First-principles data

* aqueous conversion of [CaF(OH)(H2O)6] (distorted square antiprismatic, singlet) to [CaF(OH)(H2O)5] (capped trigonal prismatic, singlet), water in the balanced reaction taken as liquid: PBE0-D3(BJ)/SMD//B3LYP-D4 with no outer waters (remark: not checked against measurements) standard Gibbs energy change at 25 °C -5.5 kJ/mol